melt-quenched amorphous Hf18.18N18.18O45.45Si18.18, native N interstitial by HSE06 (remark: this method failed its lab check in oxides; a learned potential made the glass) -> standard deviation over sites of the 0/-3 transition level above the valence band edge 0.28 eV, standard deviation over sites of the +1/-3 transition level above the valence band edge 0.24 eV